Sc4IrCu2Zn (R-3m), (10-10) surface, 4.0 Å film by PBEsol => density of states within about 0.2 eV of the Fermi energy 0.998 states/eV per atom